DFT results

[r2SCAN+rVV10] tetragonal P42/nmc Hf0.5Zr0.5O2 co-doped with Sc on 3.12% of cation sites and F on 1.56% of anion sites, zero stress, one Zr16Hf15ScO63F special quasirandom structure (SQS) (remark: not checked against measurements): mean optical permittivity = 4.90